DFT-PBEsol run on CdHfSi2O7 [C2], -2.4% biaxial strain in the (100) plane finished: hole eff. mass (directional harmonic avg.) = 1.820 m0, half-trace of the in-plane stress tensor (compression negative) = -5.073 GPa
DFT (r2SCAN) run on In₂PSb [R3m] finished: cell parameter a = 4.402 Å, unit-cell parameter c = 21.68 Å, mass density = 5.235 g/cm³, average nearest-neighbor distance = 2.632 Å, minimum distance from P to its nearest neighbors = 2.557 Å, first-shell P bond distance (max.) = 2.650 Å
DFT-PBE run on KLaCr₂O₆ [P4/mmm], 2 GPa finished: near-Fermi-level density of states (DOS, window half-width ≈ 0.2 eV) = 0.488 states/eV per atom, spin polarisation near the Fermi level = 99.89 %, largest local magnetic moment (spin contribution) = 1.558 μ_B
PET-OMat-S (machine-learned potential) run on Sn2C3Si3 [Cm], +1.5% uniaxial strain along [001] finished: strain-induced change in total energy = 2.114 meV/atom, uniaxial normal stress (compression negative) = 2.915 GPa
DFT-PBEsol run on In₄AlAs₅ [I-4m2], -1.6% strain applied along the [100] axis finished: average volume per atom = 26.9 Å^3/atom
DFT (r2SCAN) run on AlGa₂Sb₃Se₉, freestanding sheet (remark: doubtful) finished: electron affinity = 5.03 eV
DFT-PBE run on Hf3AlN [Cmcm] finished: average volume per atom = 16.8 Å^3/atom
DFT-PBE run on SnGeO₄ [Cmmm], uniaxial ε_[100] = +1.5%, ε⊥ = 0 finished: strain-induced change in total energy = 2.695 meV/atom, uniaxial normal stress (compression negative) = 5.557 GPa